Calculated properties

## bixbyite indium oxide, O-site Te, spin magnetic moments of 0 and 1 μB in charge states +2 and +1, respectively
DD-r2SCAN results
remark: one charge is never the lowest (negative U)
(+1/+2) charge transition level above the VBM: 2.74 eV
(+1/+2) charge transition level below the CBM: 0.78 eV

## zincblende zinc sulfide, Zn-site Pb, spin magnetic moments of 0 and 1 μB in charge states +2 and +1, respectively
DD-r2SCAN results
(+1/+2) charge transition level above the VBM: 0.82 eV
(+1/+2) charge transition level below the CBM: 3.11 eV